DFT results

Rb2CaHg2Se4 in C2/m / r²SCAN+rVV10 / electron density of states mass: 0.23 m_e / effective density of conduction states at 300 K: 2.8e+18 per cm³ / distance to the next conduction band: 0.59 eV / hole mass: 1.0 m_e / hole density of states mass: 2.2 m_e / effective density of valence states at 300 K: 8.3e+19 per cm³
MgZnNiTi3O9 in P3 / r²SCAN+U / electron density of states mass: 9.1 m_e / effective density of conduction states at 300 K: 6.9e+20 per cm³ / distance to the next conduction band of its spin: 0.03 eV / distance to the conduction bottom of the other spin: 0.05 eV / hole mass: 10 m_e / hole density of states mass: 8.8 m_e
Cs3PmDy2Te6 in C2/m / r²SCAN+rVV10 / electron density of states mass: 1.2 m_e / effective density of conduction states at 300 K: 3.3e+19 per cm³ / distance to the next conduction band: 0.28 eV / hole mass: 0.53 m_e / hole density of states mass: 1.1 m_e / effective density of valence states at 300 K: 2.8e+19 per cm³
zirconium silicate in I4_1/amd / r2SCAN / electron density of states mass: 11 m_e / effective density of conduction states at 300 K: 9.2e+20 per cm³ / distance to the next conduction band: 0.00 eV / hole mass: 2.4 m_e / hole density of states mass: 3.5 m_e / effective density of valence states at 300 K: 1.7e+20 per cm³
Li2SrUTe4 in P2/m / r²SCAN+rVV10 / electron density of states mass: 3.4 m_e / effective density of conduction states at 300 K: 1.6e+20 per cm³ / distance to the next conduction band of its spin: 0.30 eV / hole mass: 1.9 m_e / hole density of states mass: 3.4 m_e / effective density of valence states at 300 K: 1.6e+20 per cm³
Rb3InNp2S6 in C2/m / r²SCAN+rVV10 / electron density of states mass: 0.99 m_e / effective density of conduction states at 300 K: 2.5e+19 per cm³ / distance to the next conduction band of its spin: 0.88 eV / distance to the conduction bottom of the other spin: 0.34 eV / hole mass: 2.0 m_e / hole density of states mass: 2.0 m_e
K2NaSbF6 in P2_1/c / r2SCAN / electron density of states mass: 2.6 m_e / effective density of conduction states at 300 K: 1e+20 per cm³ / distance to the next conduction band: 0.00 eV / hole mass: 7.9 m_e / hole density of states mass: 19 m_e / effective density of valence states at 300 K: 2.1e+21 per cm³
Tl3OBr in P63/mmc / r²SCAN+rVV10 / electron density of states mass: 0.85 m_e / effective density of conduction states at 300 K: 2e+19 per cm³ / distance to the next conduction band: 0.31 eV / hole mass: 0.43 m_e / hole density of states mass: 1.1 m_e / effective density of valence states at 300 K: 2.8e+19 per cm³